Simulation summary

Q: What does PBEsol on HSE06 geometries give for a complex of a substitutional Al impurity and a substitutional B impurity (AlSi–BSi) in Si (charge -1, spin 1/2, about C3v symmetry, nucleus: Si with 4 Si at 2.36 to 2.37 Å, 5.75 Å from the atom with the most spin, mean of 3 alike) (remark: probably depends on the cell's size; the isotropic part lacks core polarization)?
A: The ²⁹Si isotropic hf coupling (Axx + Ayy + Azz)/3 is -3.06 MHz and the ²⁹Si anisotropic hyperfine parameter b (with A∥ = a + 2b) is -1.29 MHz.